Calculations on Co2Cu5 (1 0 0) (space group C2/m) (8.2 Å thin film) with EAM (force field) yield a surface energy per unit area of 1.81 J/m2. With hybrid DFT (HSE06), we obtain for Cs2ZnSnTe4 (1 0 0) (space group I-42m) (13.5 Å thin film) a computed energy band gap of 1.99 eV. With DFT (PBEsol), we obtain for Mg2NiSi (10-10) (space group P6_3/mmc) (10.6 Å thin film) a surface energy per unit area of 1.51 J/m2. With SevenNet-l3i5 (machine-learned potential), we obtain for a neutral Ba interstitial in Ba3TaSn2O9 (space group P4/mmm) (30-atom host supercell, chemical potentials taken from the elemental phases) a ΔE_f of 9.24 eV. With PET-OMat-S (machine-learned potential), we obtain for Cs4CuAgNb2S8 (space group F222) a polycrystalline transverse sound velocity of 1.434 km s⁻¹ and a Debye temperature from elastic wave velocities of 148.0 K. Calculations on VIr3 (0001) (space group P6_3/mmc) (8.6 Å thin film) with MS-B86bl yield a near-Fermi-level density of states (DOS, window half-width ≈ 0.2 eV) of 0.832 states/eV per atom. With rev-vdW-DF2, we obtain for Fe replacing Ti in TiPtS4 (space group P-3m1) (on 1 of 4 sublattice sites) a near-Fermi-level density of states (DOS, window half-width ≈ 0.4 eV) of 0.303 states/eV per atom, a DOS spin polarization near E_F of -41.76 %, a total magnetic moment per cell of 1.561 μ_B and a largest atomic spin magnetic moment of 1.402 μ_B. With HSE06+D3(BJ), we obtain for Lu replacing Hf in HfZr2S4Se2 (space group P3m1) (on 1 of 4 sublattice sites) (remark: doubtful: it includes the strain energy of another functional's geometry) a ΔE_sub of 0.51 eV.